Computed values

Formula & Space group & Case & Theory & Density of states N(E) averaged over approximately E_F ± 0.4 eV [states/eV per atom] \\
\hline
Ti3Mo3Al2C4 & P3m1 & at 7.5 GPa & DFT-PBE & 0.410 \\
Pt2HgTe3 (platinum mercury telluride) & P-3m1, No. 164 & - & DFT-PBEsol & 0.261 \\